1. gas-phase reaction AlH → Al + H: ωB97M-V//PBE0-D3(BJ) (remark: not checked against measurements) ΔH_diss(298 K) of the bond 306.5 kJ/mol, ΔrG (298 K, 1 bar) 279 kJ/mol, ΔrG (500 K, 1 bar) 260 kJ/mol, ΔrG (700 K, 1 bar) 240 kJ/mol
2. gas-phase reaction InH3(SMe2) → InH3 + Me2S: ωB97M(2)//PBE0-D3(BJ) (remark: this method missed its lab check) ΔH_diss(298 K) of the bond 66.4 kJ/mol
3. gas-phase reaction Ge(NHMe)4 → Ge(NHMe)3 + NHMe: ωB97M-V//PBE0-D3(BJ) (remark: not checked against measurements) ΔH_diss(298 K) of the bond 333.4 kJ/mol, ΔrG (298 K, 1 bar) 277 kJ/mol, ΔrG (500 K, 1 bar) 237 kJ/mol, ΔrG (700 K, 1 bar) 198 kJ/mol
4. the gas-phase reaction W(C2Me2)(CO)5 → W(CO)5 + butyne, C2Me2: 2-butyne, butyne: 2-butyne: ωB97M(2)//PBE0-D3(BJ) (remark: this method missed its lab check) ΔH_diss(298 K) of the bond 141.3 kJ/mol